Relaxed structures from a DFT study of Al on Zr's site next to Cl on O's site in ZrO2 (P21/c); on the O site with 3 Zr at a mean 2.09 Å

They can include metastable forms, forms that only their symmetry keeps from distorting, and reference structures, such as a clean host or a free molecule. Many lattices were held, and may come from another functional. Learned potentials proposed many of the starting structures, and made any amorphous part.

A supercell with the defect (1 Al, 1 Cl, 95 O and 47 Zr atoms, charge +1, net moment 1 μB), relaxed in HSE06:
144
Lattice="-4.2917 -10.4497 -5.2508 4.2917 -10.4497 5.2508 -11.1685 5.2249 5.2802" pbc="T T T"
Zr -3.356 -10.168 -3.726
O -4.942 -9.113 -2.789
O -4.507 -6.57 -2.495
O -4.513 -11.834 -2.422
O -2.598 -14.767 -1.84
O -7.758 -9.544 -1.848
O -2.612 -9.527 -1.839
O -2.668 -4.314 -1.824
Zr -6.06 -10.675 -1.49
Zr -6.103 -5.503 -1.515
Zr -8.976 -8.071 -1.085
Zr -3.815 -8.05 -1.09
Zr -3.788 -13.303 -1.042
O -2.103 -17.367 -0.779
O -2.098 -12.154 -0.768
O -7.256 -12.147 -0.757
O -7.27 -6.966 -0.764
O -12.42 -6.92 -0.77
O -2.115 -6.916 -0.777
O -5.371 -14.42 -0.09
O -0.21 -14.421 -0.114
O -10.547 -9.165 -0.106
O -5.372 -9.181 -0.12
O -0.228 -9.165 -0.136
O -5.442 -4.003 -0.108
O -0.26 -3.965 -0.092
O -10.541 -3.949 -0.1
O -10.083 -6.493 0.145
O -4.934 -6.511 0.144
O -4.925 -11.723 0.171
O -3.027 -13.978 0.818
O -8.201 -8.747 0.807
O -3.039 -8.738 0.796
O -13.375 -3.467 0.822
O -8.216 -3.495 0.816
O -3.072 -3.507 0.753
Zr -1.364 -18.064 1.092
Zr -6.495 -12.833 1.132
Zr -1.328 -12.826 1.102
Zr -11.648 -7.606 1.121
Zr -6.501 -7.621 1.131
Zr -1.333 -7.617 1.107
Zr -11.637 -2.364 1.124
Zr -6.52 -2.378 1.134
Zr -1.364 -2.516 1.314
Zr -4.263 -15.462 1.541
Zr 0.909 -15.457 1.523
Zr -4.24 -10.226 1.544
Zr 0.935 -10.18 1.48
Zr -9.404 -4.999 1.543
Zr 0.924 -5.019 1.518
Zr -4.231 0.2 1.532
Zr -9.4 -10.224 1.559
Zr -4.249 -5.027 1.556
O -2.525 -11.345 1.844
O -7.687 -6.115 1.846
O -7.695 -0.871 1.833
O -2.564 -16.632 1.854
O -7.695 -11.348 1.87
O -12.851 -6.11 1.872
O -2.534 -6.13 1.857
O -2.549 -0.97 1.881
O -0.716 -14.362 2.511
O -5.808 -14.332 2.521
O -10.965 -9.087 2.526
O -5.807 -9.103 2.523
O -0.628 -9.129 2.506
O -10.968 -3.858 2.521
O -5.797 -3.879 2.509
O -5.797 1.335 2.506
O -0.647 -3.942 2.569
O -5.359 -17.025 2.766
O -10.505 -11.765 2.77
O -5.357 -11.789 2.781
O -0.19 -11.827 2.752
O -10.517 -6.551 2.772
O -5.357 -6.558 2.779
O -0.196 -6.585 2.751
O -10.531 -1.297 2.771
O -5.364 -1.337 2.754
O 1.81 -9.419 3.292
O -3.497 -14.805 3.435
O -8.595 -14.736 3.405
O -3.473 -9.552 3.435
O -8.637 -4.32 3.429
O -3.44 -4.299 3.403
O -8.638 0.931 3.426
O -8.638 -9.547 3.456
Zr -6.918 -15.892 3.745
Zr -1.77 -10.672 3.732
Zr -6.932 -5.433 3.748
Zr -6.92 -0.192 3.722
Zr -12.061 -10.664 3.754
Zr -6.923 -10.665 3.757
Zr -1.762 -5.484 3.762
Zr -12.072 -5.437 3.755
Zr -12.098 -0.199 3.774
Zr 0.281 -13.387 4.13
Zr 0.522 -8.093 4.128
Zr -9.834 -2.808 4.146
Zr -9.84 2.423 4.137
Zr -9.814 -13.293 4.156
Zr -4.677 -13.286 4.166
Zr -4.689 -8.064 4.179
Zr -9.819 -8.044 4.181
Zr -4.668 -2.832 4.155
Cl 2.401 -11.979 4.31
O -8.118 -1.681 4.435
O -8.116 -12.152 4.495
O -2.947 -12.186 4.462
O -8.104 -6.947 4.47
O -2.977 -6.942 4.482
O -11.308 -14.652 4.967
O -1.065 -9.205 5.13
O -6.227 -3.945 5.114
O -6.248 -9.173 5.162
O -10.945 -11.766 5.408
O -0.624 -11.761 5.376
O -5.783 -11.712 5.401
O -10.93 -6.479 5.399
O -5.781 -6.498 5.424
O -0.631 -6.512 5.388
O -10.945 -1.266 5.398
O -5.782 -1.246 5.373
O -10.79 3.747 5.672
O 1.285 -8.8 5.998
O -3.896 -3.515 6.034
O -9.071 -3.443 6.005
O -9.088 -8.667 6.116
O -3.904 -8.736 6.054
O -9.096 1.745 6.057
Zr -7.35 -2.338 6.314
Zr -2.19 -7.628 6.361
Zr -7.375 -7.543 6.411
Zr -5.123 -10.201 6.794
Zr -5.075 -5.009 6.784
O -8.429 -5.905 7
O -8.553 -11.313 7.112
O -3.391 -6.136 7.103
O -8.535 -0.868 7.091
O -6.647 -3.795 7.692
O -6.677 -9.031 7.789
O -6.263 -6.4 8.136
Al -7.691 -4.998 8.545
